First-principles data

When Be2PI in P3m1 is calculated with PBE+D3(BJ), the formation energy is -0.24 eV/atom.